DFT results

| compound | symmetry | system | theory | remark | result |
|---|---|---|---|---|---|
| GaTiN2 | P3m1 | - | r2SCAN meta-GGA | - | density 5.78 g/cc; formation energy with respect to competing phases 54 meV per atom; DOS at E_F 0.21 per eV per atom |
| orthorhombic ScIn5S4 | Pnnm, orthorhombic | - | r²SCAN+rVV10 | - | cell volume per atom 26.1 A^3/atom |
| tetragonal Ag2FeGaTe4 | P-4m2, tetragonal | - | r²SCAN+rVV10 | - | cell volume per atom 29.5 A^3/atom |
| tetragonal LiMgCo2Mn4S8 | P-42m, tetragonal | - | r2SCAN meta-GGA | - | formation enthalpy -1.02 eV/atom |
| triclinic Ag4MnO3S | P1, triclinic | - | r²SCAN+rVV10 | - | formation enthalpy -0.90 eV/atom |
| monoclinic YTaF8 | Pc, monoclinic | - | r²SCAN+rVV10 | - | calculated energy band gap 5.92 eV |
| orthorhombic Sr3NiO5 | Pnnm, orthorhombic | - | r²SCAN+U | the magnetic order is undecided | net magnetization 0.00 μ_B/atom |
| Zn2MoSiN4 | Pca21 | - | r2SCAN meta-GGA | - | density 5.92 g/cc; formation energy with respect to competing phases 138 meV per atom; cohesive energy per atom 4.61 eV/atom; DOS at E_F 0.18 per eV per atom |
| hexagonal ThMn3Ni2 | P6/mmm, hexagonal | - | r2SCAN meta-GGA | - | density 8.79 g/cc; formation energy with respect to competing phases 1 meV per atom; cohesive energy per atom 4.38 eV/atom; DOS at E_F 0.79 per eV per atom |
| rhombohedral Mg4VO5 | R-3m, rhombohedral | - | LDA+U | - | spin-spiral rotation angle per unit length (generalized Bloch theorem) 403 ° per nm |
| Ba2Ca3O5 | C2/m | - | r2SCAN meta-GGA | - | net magnetization 0.00 μ_B/atom |
| Si3O4N2H2 | C2/c | - | derived from the RPA on the volume (on r²SCAN's orbitals) | - | RPA mass density 2.46 g/cc |
| trigonal Pd2Al3O7 | P3, trigonal | - | r2SCAN meta-GGA | - | density 5.80 g/cc; formation energy with respect to competing phases 86 meV per atom; cohesive energy per atom 5.42 eV/atom; DOS at E_F 0.06 per eV per atom |
| orthorhombic Cs4AgCu(HF2)F7 | Pmmm, orthorhombic | - | a test of r²SCAN+U+rVV10's magnetic order (no splitting calculated) | not an altermagnet | mean altermagnetic spin-splitting energy calculated with the HSE06 hybrid functional 0.000 eV |
| orthorhombic CeCoB4 | Pbam, orthorhombic | compare: structure | DFT-LDA | - | calculated Kohn–Sham gap in the local-density approximation (LDA) 0.00 eV |
| LiTiVO4 | Cmcm | - | r2SCAN meta-GGA | - | density 3.78 g/cc; formation energy with respect to competing phases 91 meV per atom; cohesive energy per atom 6.00 eV/atom |